adsorbed SiH₃Cl on the distorted bare c-TaN(100) surface, not dissociated, surface concentration 0.65E14 cm-2 by rev-vdW-DF2 (remark: partly dissociated, with a bond stretched by over 18%; distant slab atoms move, so it may depend on the cell's size; the thin slab distorts; the surface is metastable, as it has a lower form; at best metastable, as a reacted form is lower in r2SCAN+rVV10) → shortest bond from adsorbate Si to surface Ta 2.70 Å
OH-terminated amorphous HfO₂ (6.7 OH nm⁻²), reaction O-H* + Ru(tmm)(CO)3 → O-Ru(CO)3(tmm·H)* (Ru(tmm)(CO)3 = tricarbonyl(trimethylenemethane)ruthenium) at a full inhibitor layer of butanethiol (bound by BuSH + OH* → C4H9S* + H2O; 3.3 per nm²), 1.19 nm² periodic slab model by HSE06-D3(BJ)//r2SCAN+rVV10 (remark: not checked against measurements; one patch of a glass that a learned potential made) → E(adsorbed products) − E(separated reactants) 1.02 eV
Re at the Σ11 (332)[1-10] symmetric tilt grain boundary in bcc Mo, one solute atom per 0.93 nm² by RPBE (remark: only its sign in r2SCAN was checked against measurements) → free-surface minus interface segregation energy per solute atom (Rice-Wang, negative = embrittling), with the most stable site on either fracture surface 0.37 eV
amorphous InGaZnO4, O atom (bonded to 2 In and 1 Zn; to 2 In, 1 Ga and 1 Zn without the defect; 3.66 Å from the defect) at interstitial H (charge -1; as a hydroxyl; nearest metals Ga at 2.4 Å, In at 2.6 Å, Ga at 2.7 Å, Zn at 2.8 Å and In at 3.3 Å) by r2SCAN (remark: such values missed their lab check; a learned potential made the glass; it may ionize in a larger cell; metals trap two of the electrons, and in HSE06 such forms are almost never as stable as charge +1) → C_Q(¹⁷O) 4.36 MHz, asymmetry η_Q of the quadrupole coupling tensor 0.55
H-containing amorphous SiOCN (11 at.% H, simulated as Si₄₀O₄₀N₁₈C₁₀H₁₄), reaction Si-O + H2O → Si-OH + H-O of one molecule with one Si-O bond, single site chosen for a low-energy transition state: bond length 1.65 Å, Si under attack with 2 O and 2 N neighbors, departing O with 2 Si neighbors and a bond angle of 134° by r2SCAN+rVV10 (remark: this method missed its lab check on reaction energies; the glass is a bond-switching model) → net reaction energy E_rxn (reference: molecule in vacuum and empty glass matrix, negative values favorable) -0.94 eV
W(CO)₆ on the chlorinated rutile TiO₂(110) surface carrying 2.6 terminal and 2.6 bridging Cl atoms per nm², not dissociated, surface concentration 0.87E14 cm-2 by rev-vdW-DF2//r2SCAN+rVV10 (remark: not checked against measurements; depends on the slab's thickness) → energy of adsorption, negative when adsorption is favorable -0.69 eV
C₆H₉NO₆(aq), singlet, protonated at amine N and carboxyl O ×2; ligand, in any protonation state: nitrilotriacetate by ωB97M-V/SMD//B3LYP-D4 with no outer waters → charge of the most negative donor atom in the intrinsic atomic orbital basis -0.74 e, charge of the most positive hydrogen atom in the intrinsic atomic orbital basis 0.440 e
gaseous Ga(NH3), name: amminegallium by B2GP-PLYP-D3(BJ)//ωB97X-D3(BJ) (remark: not checked against measurements) → ionization energy without geometry relaxation 4.93 eV, adiabatic ionisation potential (AIP) 4.94 eV, adiabatic electron affinity EA_ad (anion fragments into a weakly bound complex) 0.01 eV, E(neutral) − E(anion) at the optimised anion geometry (weakly bound fragments) 0.35 eV
Ni(acac) adsorbed on Al/Ni-terminated NiAl(110) precovered with 12.8 Al per nm², 0.94 nm² cell, acac: acetylacetonate by rev-vdW-DF2 (remark: this method missed its lab check on clean surfaces; an adsorbed state may be short-lived) → ΔE_f [Ni(s), CH₄(g), H₂O(g), H₂(g) reference] 2.95 eV
Al8Mo3 (C2/m), cell with β = 101° by PBEsol + defect scattering theory (remark: not checked against measurements; only the initial slope, as a whole at.% may add far less; may not be converged with the cell's size) → residual resistivity per at.% of excess Mo (dilute limit, with Mo on Al's site as the compensating defect, at the 4i Al site whose nearest neighbor is Al at 2.68 Å) 17100 μΩ cm
zinc blende Ga₀.₇₅Sc₀.₂₅N doped with 4.17% La on the cation sites, cell and ions relaxed to zero stress, single Ga₃₄Sc₁₂La₂N₄₈ SQS cell by r2SCAN+rVV10 (remark: the same calculation in HSE06 missed its lab check) → calculated electronic band gap (counting any defect levels) 2.32 eV
AlAs (110) surface, otherwise clean, reaction C2H5* → H* + C2H4(g) (β-hydride elimination; the group's β H atom goes to a surface As atom that is bonded to its site) at two bonded surface atoms (Al-C2H5 and bare As), 1.36 nm² simulation cell by r2SCAN+rVV10 → E_ZPE(TS) − E_ZPE(initial state) -0.19 eV, ΔZPE of reaction (to separated products) -0.16 eV
α-cristobalite SiO2(101) with 4.9 single silanols per nm², surface O atom (bonded to Si, and to Mo of the adsorbate; 0.3 Å below the adsorbate-free surface's top heavy atom) beside the adsorbed product of the step O-MoCl4* + iPrOH → O-MoCl3(OiPr)* + HCl (earlier: MoCl5 binds at O-H and loses Cl as HCl), coverage 0.61 per nm² by PBEsol ΔSCF on r2SCAN+rVV10 geometries (remark: its lab check passed, but had no case like this; the product may have lower forms) → binding energy E_b of the oxygen 1s level with respect to the vacuum level of the surface without adsorbates (calibrated to one measured line) 537.28 eV, oxygen 1s core-electron binding energy shift (ΔCEBE) from the same level in the substrate -0.66 eV
Σ89 (850)[001] symmetric tilt grain boundary in fcc Ir by r2SCAN → largest interstitial site radius, taken to the nearest atomic centre rather than the atom's surface 2.26 Å
gaseous RhF3, name: rhodium trifluoride by ωB97M-V//ωB97X-D3(BJ) (remark: the singlet is spin-contaminated, so the true gap is probably about twice this) → electronic energy of the singlet state with respect to the triplet state 0.36 eV
diamond cubic Si (Fd-3m), Sc on Si's site, net spin 1 μB at charge 0 and 0 μB at charge -1 by HISS → ΔQ in the one-dimensional configuration coordinate diagram (0/-1) 3.00 amu^½ Å, largest atom displacement on changing charge state, 0/-1 0.36 Å
bare Ag(111) surface, ordered monolayer of the thiol C6H5F9S (R-SH → RS* + ½ H2, R = 1H,1H,2H,2H-perfluorohexyl), surface density 2.78 molecules per nm², 1 in each cell by optB88-vdW on rev-vdW-DF2 geometries (remark: not checked against measurements; without the metal adatoms that real thiolates bind) → energy of reaction per attached molecule starting from the unfunctionalised substrate and the gas (negative if downhill) -1.41 eV
rutile (001) TiO₂/GeO₂ SL, 5 + 1 cation planes per period, relaxed to zero stress, C2/m, axes of the ideal rutile cell chosen so that a ≤ b by r2SCAN+rVV10 (remark: not checked against measurements) → a-axis length 4.556 Å, lattice parameter b 4.556 Å, c-axis lattice constant 2.942 Å, formula unit volume V_fu 30.54 Å^3, maximum lattice angle deviation from 90° 0.2 deg
gaseous CuFCl, name: chlorofluorocopper by ωB97X-D3(BJ) → charge on the Cu atom from Hirshfeld population analysis (HPA) 0.78 e, charge on the F atom from Hirshfeld population analysis (HPA) -0.41 e, charge on the Cl atom from Hirshfeld population analysis (HPA) -0.37 e, net Hirshfeld spin population at the Cu site 0.88, net Hirshfeld spin population at the F site 0.08, net Hirshfeld spin population at the Cl site 0.04
elementary step SiH₃N(CH₃)₂* + * → SiH₂N(CH₃)₂* + H* on tetragonal MoSi₂(112) with Si termination by harmonic transition-state theory on rev-vdW-DF2 (remark: this method missed its lab check on barriers; the saddle has no imaginary mode on a rigid slab) → log10 of the forward rate constant in s⁻¹ at 200 °C 8.1, log10 of the forward rate constant in s⁻¹ at 300 °C 8.7, log10 of the forward rate constant in s⁻¹ at 400 °C 9.2, 300 °C reverse rate constant per site at unit coverages, log10(k/s⁻¹) 0.6, log10 of the reaction probability per gas-surface collision at 300 °C 0.0
otherwise H-covered Si(001)-2×1, with one Sb atom just under the site, reaction Cl* + H* → HCl(g) (recombinative desorption) at the two atoms of one dimer (Si-Cl and Si-H), 2.36 nm² cell by r2SCAN+rVV10 (remark: this method missed its lab check on barriers) → ΔE‡ 2.02 eV, E_b,rev referenced to the adsorbed products 0.09 eV, overall reaction barrier, maximum energy rise from any state to a subsequent state, including product desorption 2.07 eV
amorphous oxide of Ga and Zn in the atomic ratio 2:1, H atom (neighbours Zn at 1.71 Å (which has 4 O), Ga at 1.91 Å (5 O); nearest O at 2.35 and 2.36 Å) with the most spin in its sphere at interstitial H (charge 0; as H on metal; nearest metals Zn at 1.7 Å, Ga at 1.9 Å, Ga at 2.6 Å, Zn at 2.8 Å and Ga at 3.4 Å) by LAK on r2SCAN geometries (remark: a learned potential made the glass; the structure isn't a minimum in HSE06; this form is never the stable one in HSE06) → ¹H isotropic hyperfine coupling constant 883 MHz, ¹H A-tensor principal value (smallest by absolute value) 879 MHz, ¹H A-tensor principal value (middle by absolute value) 882 MHz, principal value of A(¹H) with the largest magnitude 887 MHz
gaseous Sn(OH)(Me-amd)⁻, doublet, rearranged, anion of: (N,N'-dimethylacetamidinato)(hydroxo)tin by ωB97X-D3(BJ) → charge on the Sn atom from Hirshfeld population analysis (HPA) -0.07 e, net Hirshfeld spin population at the Sn site 0.83
conversion of the ring species cyclo[CH(SiI₂)CHCHCHCH]* to cyclo[CH(SiI)CHCHCHCH]* with release of I* onto Ni/Si-terminated NiSi(111) by RPBE//rev-vdW-DF2 (remark: not checked against measurements) → reaction energy relative to isolated adsorbed species, without coadsorbate interactions -0.44 eV